At the DFT (r2SCAN) level, F-43m BAs containing 5.7×10²⁰ cm⁻³ of Se_As defects (1.56% of As sites) (neutral impurities periodically arranged on sites of -43m symmetry, cell dimensions from r2SCAN for the undoped crystal) (remark: not checked against measurements) shows an interatomic distance from Se averaged over its first nearest neighbors (1NN) of 2.126 angstrom, a magnitude of the Se off-centring from the lattice site of 0.00 angstrom and a ⟨d_NN⟩ of the replaced atom in the pure host of 2.072 angstrom.